Calculated properties

- diamond cubic Si in Fd-3m, In on Si's site next to a vacancy of Si, charge 0, spin 1/2, about C2h symmetry, nucleus: Si with 3 Si at 2.35 to 2.38 Å and 1 In at 2.86 Å, with the most spin, mean of 2 alike: PBEsol on HSE06 geometries (remark: sensitive to the k-mesh) net spin on the atom (in its Voronoi cell) 0.142 electrons
- 4H-SiC in P63mc, Ge on Si's site next to a vacancy of C, 4H polytype, charge +1, spin 1/2, on the hexagonal site of Si and the quasi-cubic site of C, about Cs symmetry, nucleus: Si with 3 C at 1.85 to 1.90 Å, with the most spin, mean of 2 alike: PBEsol on HSE06 geometries net spin on the atom (in its Voronoi cell) 0.147 electrons
- baddeleyite-type hafnium oxide, hafnium self-interstitial, charge +3, spin 1/2, about C1 symmetry, nucleus: Hf with 7 O at 2.00 to 2.24 Å, 2.92 Å from the atom with the most spin: DD-PBE0 on HSE06 geometries net spin on the atom (in its Voronoi cell) 0.031 electrons